First-principles data

Within r²SCAN, the lanthanum copper tin selenide La₃CuSnSe₇ in No. 173 is found to have an energy of formation of -1.65 eV/atom. Within r²SCAN, LiGa₂ intermetallic in No. 51 is found to have an energy of formation of -0.26 eV/atom. Within r²SCAN, the strontium magnesium zinc phosphide SrMgZn₄P₄ in No. 164 is found to have an energy of formation of -0.65 eV/atom. Within r²SCAN, Ba₃Si₃F₂ in No. 63 is found to have an energy of formation of -1.78 eV/atom. ordered In₀.₂₅Ga₀.₇₅Se₀.₇₅S₀.₂₅ in No. 156 was studied in vdW-DF-cx, where its energy of formation equals -0.54 eV/atom. Within r²SCAN, CaMgGa intermetallic in No. 189 is found to have an energy of formation of -0.39 eV/atom. Within r2SCAN+rVV10, Th₂GeN₂Te₂ in No. 166 is found to have an energy of formation of -1.43 eV/atom. Within HSE06, α-LiN₃ is found to have an energy of formation of -0.04 eV/atom. As measured, it has a formation enthalpy of 10.8 kJ/mol (298 K). Within r²SCAN, the lithium platinum phosphide Li₂PtP₂ in No. 14 is found to have an energy of formation of -0.86 eV/atom. Within r²SCAN, Ti₃O₄F₄ in No. 6 is found to have an energy of formation of -3.45 eV/atom. RbZn₂AsTe in No. 62 was studied in HSE06, where its energy of formation equals -0.59 eV/atom. Zr₂SeS₂ in No. 12 was studied in r²SCAN, where its energy of formation equals -1.77 eV/atom. Within r2SCAN+rVV10, Sb₃O₄Cl in No. 13 is found to have an energy of formation of -1.42 eV/atom. RhAu₃Sn₄ intermetallic in No. 164 was studied in r2SCAN+rVV10, where its energy of formation equals -0.24 eV/atom. the bismuth gallium sulfide BiGaS₂ in No. 227 was studied in r2SCAN+D4, where its energy of formation equals -0.33 eV/atom. Within HSE06, Li5BiO5 in C2/m is found to have an energy of formation of -1.65 eV/atom.